Simulation summary

Q: What does PBEsol on r2SCAN geometries give for the recoil ejection of Hf from the surface of hydroxylated monoclinic HfO2(001), with 7.6 bridging OH per nm², then modified (OH replaced by F: 5.7 per nm²) (Hf kicked along the outward surface normal, bonded by 4 Hf-O and 2 Hf-F bonds, 1.16 Å beneath the topmost atom, 1.06 nm² supercell, T = 0 K) (remark: not checked against measurements)?
A: The unrelaxed removal energy of neutral Hf (all atoms fixed) is 25.43 eV.